Simulation summary

r2SCAN meta-GGA run on ordered Sn₀.₇₅Si₀.₂₅O₂ in Immm finished: density ρ = 6.46 g/cm3, formation energy ΔE_cp relative to the most competing phases = 129 meV atom⁻¹, cohesion energy = 5.13 eV atom⁻¹
r2SCAN meta-GGA run on beta-magnesium silicide finished: density ρ = 2.01 g/cm3, formation energy ΔE_cp relative to the most competing phases = -87 meV atom⁻¹, cohesion energy = 2.90 eV atom⁻¹; vs measured: density = 1.94 g/cm³ (cubic, 298 K)
r2SCAN meta-GGA run on Fe₁₃Ga₃ in Pm3̄m finished: density ρ = 8.06 g/cm3, formation energy ΔE_cp relative to the most competing phases = 23 meV atom⁻¹, cohesion energy = 4.40 eV atom⁻¹, DOS at the Fermi level = 0.63 per eV per atom
r2SCAN meta-GGA run on YSc4O in Cmcm finished: density ρ = 3.75 g/cm3, formation energy ΔE_cp relative to the most competing phases = 134 meV atom⁻¹, cohesion energy = 4.79 eV atom⁻¹, DOS at the Fermi level = 0.89 per eV per atom
r2SCAN meta-GGA run on Fe₈Si in I4/mmm finished: density ρ = 7.55 g/cm3, formation energy ΔE_cp relative to the most competing phases = 40 meV atom⁻¹, cohesion energy = 4.74 eV atom⁻¹, DOS at the Fermi level = 0.72 per eV per atom
r2SCAN meta-GGA run on Nd₂Cu₂Cd in Cmmm finished: density ρ = 7.65 g/cm3, formation energy ΔE_cp relative to the most competing phases = -2 meV atom⁻¹, DOS at the Fermi level = 0.77 per eV per atom
DFT (PBEsol) run on SmCo3B2 in P6/mmm finished: density ρ = 8.98 g/cm3, formation energy ΔE_cp relative to the most competing phases = -4 meV atom⁻¹, DOS at the Fermi level = 0.52 per eV per atom
r2SCAN meta-GGA run on Ga₄As₃N in P4̄3m finished: density ρ = 5.54 g/cm3, formation energy ΔE_cp relative to the most competing phases = 221 meV atom⁻¹, cohesion energy = 3.38 eV atom⁻¹, DOS at the Fermi level = 0.05 per eV per atom
r²SCAN+rVV10 run on ordered CuGa₀.₅Al₀.₅Te₂ in I4̄ finished: density ρ = 5.65 g/cm3, formation energy ΔE_cp relative to the most competing phases = 1 meV atom⁻¹, cohesion energy = 3.49 eV atom⁻¹
r2SCAN meta-GGA run on TiTaSi in Fmmm finished: density ρ = 9.04 g/cm3, formation energy ΔE_cp relative to the most competing phases = -11 meV atom⁻¹, cohesion energy = 6.46 eV atom⁻¹, DOS at the Fermi level = 0.59 per eV per atom
r2SCAN meta-GGA run on SrMgCoN₂ in C2/m finished: density ρ = 4.12 g/cm3, formation energy ΔE_cp relative to the most competing phases = 109 meV atom⁻¹, cohesion energy = 4.13 eV atom⁻¹
r2SCAN meta-GGA run on Fe5Al2Si in I4/mmm finished: density ρ = 6.32 g/cm3, formation energy ΔE_cp relative to the most competing phases = 85 meV atom⁻¹, cohesion energy = 4.56 eV atom⁻¹, DOS at the Fermi level = 0.50 per eV per atom
r2SCAN meta-GGA run on Mg₈Ag in Cmcm finished: density ρ = 2.62 g/cm3, formation energy ΔE_cp relative to the most competing phases = 26 meV atom⁻¹, cohesion energy = 1.87 eV atom⁻¹, DOS at the Fermi level = 0.288 per eV per atom
r2SCAN meta-GGA run on Ti₈C₂N₃ in R3̄m finished: density ρ = 4.84 g/cm3, formation energy ΔE_cp relative to the most competing phases = 45 meV atom⁻¹, cohesion energy = 6.47 eV atom⁻¹, DOS at the Fermi level = 0.49 per eV per atom
r²SCAN+rVV10 run on CuMg₂InSe₄ in I4̄2m finished: density ρ = 4.49 g/cm3, formation energy ΔE_cp relative to the most competing phases = 31 meV atom⁻¹, cohesion energy = 3.63 eV atom⁻¹
DFT (PBEsol) run on Ti₂CuSb₃ in P4̄m2 finished: density ρ = 7.59 g/cm3, formation energy ΔE_cp relative to the most competing phases = 70 meV atom⁻¹, DOS at the Fermi level = 0.83 per eV per atom
r2SCAN meta-GGA run on Ba₆In₂O in R3̄ finished: density ρ = 4.93 g/cm3, formation energy ΔE_cp relative to the most competing phases = 26 meV atom⁻¹, cohesion energy = 3.11 eV atom⁻¹, DOS at the Fermi level = 0.78 per eV per atom
r2SCAN meta-GGA run on CeAuIn in P6̄2m finished: density ρ = 10.10 g/cm3, formation energy ΔE_cp relative to the most competing phases = -61 meV atom⁻¹, cohesion energy = 4.07 eV atom⁻¹, DOS at the Fermi level = 0.49 per eV per atom
r²SCAN+U run on elpasolite Rb₂NaCrF₆ finished: density ρ = 4.04 g/cm3, formation energy ΔE_cp relative to the most competing phases = -57 meV atom⁻¹
r²SCAN+rVV10 run on Bi8S3 in R-3m finished: density ρ = 8.67 g/cm3, formation energy ΔE_cp relative to the most competing phases = 37 meV atom⁻¹, cohesion energy = 2.86 eV atom⁻¹, DOS at the Fermi level = 0.06 per eV per atom
r2SCAN meta-GGA run on Tm4S3 in Cmmm finished: density ρ = 8.39 g/cm3, formation energy ΔE_cp relative to the most competing phases = 13 meV atom⁻¹, DOS at the Fermi level = 0.43 per eV per atom
r2SCAN meta-GGA run on ScReSi in Pnma finished: density ρ = 9.00 g/cm3, formation energy ΔE_cp relative to the most competing phases = -35 meV atom⁻¹, cohesion energy = 6.11 eV atom⁻¹, DOS at the Fermi level = 0.38 per eV per atom
r²SCAN+rVV10 run on ordered CdSe₀.₈S₀.₂ in R3m finished: density ρ = 5.46 g/cm3, formation energy ΔE_cp relative to the most competing phases = 5 meV atom⁻¹, cohesion energy = 2.79 eV atom⁻¹
r²SCAN+rVV10 run on monoclinic RhBi₂ finished: density ρ = 11.81 g/cm3, formation energy ΔE_cp relative to the most competing phases = -49 meV atom⁻¹, cohesion energy = 3.87 eV atom⁻¹, DOS at the Fermi level = 0.16 per eV per atom; vs measured: density = 11.86 g/cm³ (α, pycnometric)